Compound  Symmetry  Case  Method  Result
Sc3InS6  R3  Se substituting for S (site 2 of 2), 1 in 24  r²SCAN  substitution energy 0.43 eV
HfCu8In3  P3m1  neutral In monovacancy (VIn) (next to 12 Cu and 4 In), supercell of 36 atoms  r²SCAN  density of states within about 0.4 eV of the Fermi level 0.282 states/eV per atom
In3S4  I41/amd  W-on-In substitution (WIn) (6-fold site), sublattice concentration 1/12  r²SCAN  density of states within about 0.4 eV of the Fermi level 0.276 states/eV per atom
Ta2NbWC3 (11-20)  R3m  7.7 Å thick  PET-MAD-S 1.6 (machine-learned potential)  surface energy 3.52 J/m²